First-principles data

rev-vdW-DF2 predicts that N(CH₃)₂ on Si-terminated tetragonal MoSi₂(112) with 14.5 preadsorbed Si atoms/nm² (1.65 nm² surface supercell) (remark: the surface itself rearranges; the search may have missed a lower arrangement of the layer) has a net Bader charge on the adsorbate of -0.70 e, a work function change on adsorption of -0.27 eV and a highest harmonic wavenumber of the adsorbate of 2998 cm-1.